First-principles data

We ran DFT (r2SCAN) on cleavage fracture on a (0001) plane decorated with Cu_Ru substitutional defects in Ru [P6_3/mmc] (7.9 Cu per nm² or 1 per 2 primitive cells of the plane, neutral cell, cut between atomic planes 2.13 Å apart) (remark: not checked against measurements; r2SCAN probably overstates the clean faces' magnetism) and found that its relaxed work of separation (both faces together) is 4.77 J/m².
We ran RPBE ΔSCF on r2SCAN+rVV10 geometries on an N atom (bonded to H and 2 C, and to Co of the surface) of intact adsorbed HNMe2 on clean (0001) surface of cobalt (coverage 1.19 per nm²) (remark: its lab check passed, but had no case like this) and found that its core-level N 1s binding energy (from the Fermi level, calibrated to one measured line) is 399.87 eV.